First-principles data

| formula | space group | case | method | surface energy [J/m²] |
|---|---|---|---|---|
| Li2PdO2(010) slab | Immm | film thickness 3.8 Å | CHGNet 0.3.0 (machine-learned potential) | 0.42 |